crystal & space group & functional & result \\
\hline
Sr₂Cu₃AgP₄ & P-4m2, no. 115 & r2SCAN meta-GGA & formation energy from the elements -0.58 eV atom⁻¹ \\
RbTlIn2Br4 & P2/m & r2SCAN+rVV10 & conduction-band effective mass 0.37 mₑ \\
Fe₂TeS₃ & Pm, no. 6 & r2SCAN meta-GGA & total spin magnetization with SOC 0.19 μB per formula unit \\
Na₄Ra₃Sb₄ & Immm, no. 71 & r2SCAN+rVV10 & cell volume per atom 34.2 A^3/atom \\